Calculated properties

Crystal  Symmetry  Theory  Bulk modulus B [GPa]
TaCd$_3$Hg$_8$Te$_8$S$_4$  Cm  r2SCAN+rVV10  43
GeAs$_2$Te$_4$  R3m  r2SCAN+rVV10  37